DFT results

When Mg2GeHfO6 in Cc is calculated with r2SCAN, the avg. NN distance at the Hf site (4 neighbors) is 1.934 Å. We ran r2SCAN on tetragonal strontium aluminum titanium oxide SrAl2TiO6 in No. 123 (with the lattice vectors of SrAl2ZrO6) and found that its hole effective mass (harmonic mean over directions) is 0.673 m₀.